* BaSrHf2O6 [Cmmm, orthorhombic]: LDA electron effective mass 0.48 m_e
* Cu3VSeS3 [R3m]: GGA-PBEsol electron effective mass 1.60 m_e
* In2Al2SeS5 [C2]: GGA-PBEsol electron effective mass 0.12 m_e
* MgP2SnS6 [C2, monoclinic], atomically thin sheet, number of layers: 2: r2SCAN+rVV10 electron effective mass 0.63 m_e
* 4H-lead diiodide [P63mc, hexagonal], atomically thin sheet, number of layers: 3: PBE+D3(BJ) electron effective mass 0.25 m_e
* ordered PbSe0.8Te0.2 [C2/m, monoclinic]: GGA-PBEsol (remark: doubtful: the gap is so narrow that the bands may be inverted) electron effective mass 0.10 m_e
* HfGeSi4N8 [R3m, rhombohedral]: GFN1-xTB (tight binding) electron effective mass 1.31 m_e
* Bi4Sb2Te9 [Cm]: r2SCAN+D4 electron effective mass 0.11 m_e
* SiGeN2O [Cc, monoclinic]: SCAN electron effective mass 0.42 m_e
* MoW2O9 [Cmmm]: r²SCAN (remark: doubtful) electron effective mass 0.26 m_e
* HfZrS2Se2 [P2/m, monoclinic], atomically thin sheet, 1L: PBE+D3(BJ) electron effective mass 0.38 m_e
* ordered Hf0.5Zr0.5O2 [P21, monoclinic]: LDA electron effective mass 1.28 m_e
* Sn3Ge5S4Se4 [Pm, monoclinic]: r2SCAN+rVV10 (remark: doubtful: differences from other cells or methods may come from unequal k-meshes, smearings or other settings) electron effective mass 0.45 m_e
* Cd2PbHg3S3Se3 [P31m]: WC electron effective mass 0.07 m_e
* MgPb4Se3Te2 [Cm, monoclinic]: mBJ (remark: doubtful) electron effective mass 0.26 m_e
* Y2Bi2Se3Te3 [Cm, monoclinic]: PBE+D3(BJ) electron effective mass 0.22 m_e
* BaSrZrTiO6 [Pmmm]: mBJ electron effective mass 0.82 m_e
* K2AgNbS4 [Fddd, orthorhombic]: GGA-PBE (remark: doubtful) electron effective mass 2.40 m_e
* Cs2AgAuO2 [Fmmm, orthorhombic]: PBE+D3(BJ) electron effective mass 0.44 m_e
* LaYAl2O6 [I-42m, tetragonal]: GGA-PBEsol electron effective mass 0.63 m_e
* ZrSSe [C2/m, monoclinic], atomically thin sheet, number of layers: 2: rev-vdW-DF2 electron effective mass 0.54 m_e
* LaAgF4 [R-3m, rhombohedral]: PBEsol+D3(BJ) electron effective mass 0.57 m_e
* InAlGa2O6 [R3]: GGA-PBE electron effective mass 0.23 m_e
* LiGaSSe [Pmn21]: BLYP electron effective mass 0.28 m_e
* BN (boron nitride) [P-6m2, hexagonal]: GLLB-SC electron effective mass 0.85 m_e
* Cs4Bi2AsCl3 [Cm, monoclinic]: r²SCAN (remark: doubtful: the gap is so narrow that the bands may be inverted) electron effective mass 4.19 m_e
* TiCl4 (titanic chloride) [P2/c, monoclinic]: PBE+D3(BJ) (remark: doubtful) electron effective mass 3.78 m_e
* K4Ag2NbVS8 [F222]: GGA-PBE electron effective mass 3.74 m_e
* ordered InSe0.125S0.875 [Cm, monoclinic]: GGA-PBEsol electron effective mass 0.23 m_e
* ordered InBr0.5I0.5 [Amm2, orthorhombic], atomically thin sheet, number of layers: 3: rev-vdW-DF2 electron effective mass 0.21 m_e
* ordered W0.5Mo0.5Te2 [C2/m, monoclinic]: LDA (remark: doubtful) electron effective mass 0.48 m_e
* Zn2Ge2AsP3 [C2, monoclinic]: GGA-PBE electron effective mass 0.07 m_e